Calculated properties

RPBE//rev-vdW-DF2 predicts that Al(CH3CH(CH3)O)(N(CH3)2)2 adsorbed on Al-terminated Al3Ti(110) (remark: the same calculation in rev-vdW-DF2 missed its lab check on binding energies) has a harmonic free energy of adsorption at 10 Pa (200 °C) of 0.66 eV, a harmonic free energy of adsorption at 10 Pa (300 °C) of 1.01 eV and a harmonic free energy of adsorption at 10 Pa (400 °C) of 1.37 eV.

ωB97M-V//ωB97X-D3(BJ) gives the gas-phase dissociation TiCl2Br2⁻ → TiClBr2 + Cl⁻ (remark: not checked against measurements; unsure, as CCSD(T) disagrees) a dissociation energy at 0 K of 3.23 eV.

HSE06+D3(BJ)//r2SCAN+rVV10 predicts that Bi2 cluster adsorbed on clean AlN(10-10) (lowest form found, unreacted with the surface) (remark: the same calculation in r2SCAN+rVV10 missed its lab check) has a binding energy per atom against isolated adatoms (positive if bound) of 0.71 eV, an energy to detach one atom as an isolated adatom of 1.42 eV and a binding energy per atom against free atoms (positive if bound) of 3.02 eV.

r2SCAN+rVV10//rev-vdW-DF2 predicts that SiH3OH(a) → SiH2OH(a) + H(a) on the (110) face of CsCl-prototype RuSi terminated by both Ru and Si (remark: the same calculation in rev-vdW-DF2 missed its lab check; it probably has a faster way to split) has an activation barrier from the adsorbed reactant of 0.44 eV and an energy of the transition state relative to the gas-phase reactant of -1.56 eV.